{"formula": "SnGeSi(010) surface", "sg": "Cm", "case": "slab thickness 4.2 Å, H-passivated", "xc": "HSEsol", "conduction band minimum below the vacuum level [eV]": 2.9}
{"formula": "B2 RuTi", "sg": "Pm-3m", "case": "(110) surface, 8.6 Å film", "xc": "PBEsol", "E_surf [J/m^2]": 2.8}
{"formula": "La3NbO7", "sg": "Cmcm", "xc": "MACE-MPA-0 (machine-learned potential)", "ΔHf [eV atom⁻¹]": -3.5}
{"formula": "Ga3P2As", "sg": "P-4m2", "case": "P_As^×, supercell size: 24 atoms", "xc": "PBEsol", "calculated maximum bandgap in the neighbourhood of the Fermi energy [eV]": 1.318, "calculated E_gap (HOMO-LUMO) [eV]": 1.318}
{"formula": "NaLi3C2O6", "sg": "C2/m", "xc": "HSE06@PBE", "calculated band-gap energy [eV]": 5.8}
{"formula": "ordered InP0.2As0.8", "sg": "Cm", "case": "Vac_In^× (site 4 of 5), supercell size: 30 atoms", "xc": "PBEsol", "remark": "doubtful: the moment doesn't fit the electron count, so bands are partly filled on this k-mesh", "net spin magnetisation per cell [Bohr magnetons]": 0.823, "maximum spin magnetic moment on a single atom [Bohr magnetons]": 0.070}
{"formula": "InAlO3(11-20) surface", "sg": "R3m", "case": "8.2 Å thin film", "xc": "r2SCAN", "conduction band minimum below the vacuum level [eV]": 4.8}
{"formula": "Ge2PBr", "case": "two-dimensional structure", "xc": "r2SCAN", "valence band maximum below the vacuum level [eV]": 5.7}
{"formula": "W3AlMo2N6", "sg": "Cm", "case": "Vac_N^× (next to 1 Al, 1 Mo and 4 W), supercell size: 36 atoms", "xc": "PBE", "mean radial displacement of the defect's first coordination shell (positive outward) [Å]": -0.016, "largest atomic shift in the host crystal [Å]": 0.052}
{"formula": "InGa3Al2P6", "sg": "Pmm2", "case": "Pb substituting for Al, 1 in 4", "xc": "r2SCAN+D3(BJ)", "remark": "doubtful: it includes the strain energy of another functional's geometry", "energy of substitution [eV]": 2.7}
{"formula": "CoPtSi2", "sg": "P21", "xc": "PBEsol", "cell length a [Å]": 4.551, "lattice parameter b [Å]": 4.640, "c lattice constant [Å]": 4.712, "ρ_calc [g/cm³]": 10.36, "⟨dNN⟩ [Å]": 2.352, "β angle of the conventional unit cell [°]": 91.44}
{"formula": "MnGa4", "sg": "Im-3m", "case": "Mn_i^×, supercell size: 30 atoms", "xc": "PBE", "D(E) averaged from about 0.4 eV below to about 0.4 eV above EF [states/eV per atom]": 0.428, "spin polarisation of the electronic states near the Fermi level [%]": -23.28, "net spin magnetisation per cell [Bohr magnetons]": 1.311, "maximum spin magnetic moment on a single atom [Bohr magnetons]": 1.387}